We ran DFT (PBEsol) on Pd3Mg2In (P-3m1) and found that its crystallographic density Dx is 8.300 g/cm³, its mean nearest-neighbor separation is 2.725 Å, its cell parameter a is 4.504 Å, its c lattice constant is 5.497 Å, its average distance from In to its 8 nearest neighbors is 2.761 Å and its average distance from Mg to its 8 nearest neighbors is 2.752 Å.